First-principles data

ωB97X-D3(BJ) gives gaseous SeH(SiMe3) (name: hydrido(trimethylsilyl)selenium) a Hirshfeld atomic charge of Se of -0.16 e, a Hirshfeld net atomic charge of the lone H substituent at the central Se of 0.04 e and a Hirshfeld charge on the trimethylsilyl ligand of 0.12 e.
ωB97X-D3(BJ) gives gaseous SeF2⁻ (doublet, anion of: selenium difluoride) a Hirshfeld atomic charge of Se of -0.16 e, a net charge on each F atom from Hirshfeld population analysis of -0.42 e, a Hirshfeld atomic spin population of selenium of 0.86 and a Hirshfeld spin on each F of 0.07.
ωB97X-D3(BJ) predicts that gaseous H2Se⁺ (doublet, cation of: hydrogen selenide) has a Hirshfeld atomic charge of Se of 0.70 e, a net charge on each H atom from Hirshfeld population analysis of 0.15 e, a Hirshfeld atomic spin population of selenium of 0.96 and a Hirshfeld spin on each H of 0.02.
ωB97X-D3(BJ) gives gaseous Se(NEtMe)(OH)⁺ (doublet, cation of: (ethylmethylamido)(hydroxo)selenium) (remark: the ion is at best metastable) a Hirshfeld atomic charge of Se of 0.51 e, a net Hirshfeld charge on the ethylmethylamide ligand of 0.46 e, a Hirshfeld charge of the hydroxo ligand of 0.03 e, a Hirshfeld atomic spin population of selenium of 0.40, a Hirshfeld spin on the ethylmethylamide ligand of 0.56 and a Hirshfeld spin population on the hydroxo ligand of 0.04.